HSE06 (relaxed in HSE06) run on chlorine-on-oxygen substitutional defect in InGaZnO4 (amorphous, 3 K/ps cooling), at an O site originally bonded to Ga at 1.89 Å, Ga at 1.89 Å, Ga at 1.92 Å (remark: a learned potential made the glass; not checked against measurements; one site in one model; includes a lasting rearrangement of the glass) finished: Fermi level, counted upwards from the conduction band minimum, at which the ion takes two electrons and parts into a neutral O vacancy and a distant ion (charge +1) = 0.84 eV